[GW (G0W0 from PBE)] Al3PAs2 (P3m1, trigonal): calculated bandgap = 2.06 eV
[PBE0@PBE] ordered Ge2.5Si0.5N4 (I-4, tetragonal), (001)-plane biaxial strain: +2.4%, cell clamped out of plane: calculated bandgap = 3.84 eV
[rev-vdW-DF2] Sn2S3O12 (R-3, rhombohedral), (0001)-plane biaxial strain: -3%, cell clamped out of plane: calculated bandgap = 2.92 eV
[r2SCAN] barium vanadium trisulfide (BaVS3) (P63/mmc, hexagonal), with the lattice vectors of BaZrS3: calculated bandgap = 0.00 eV